First-principles data

We ran r2SCAN on trigonal HfZr2C2N (P3m1) and found that its formation energy from the elements is -1.4 eV/atom.

We ran EAM (force field) on orthorhombic TiPt2 (Cmmm) and found that its cell volume per atom is 16 Å^3/atom.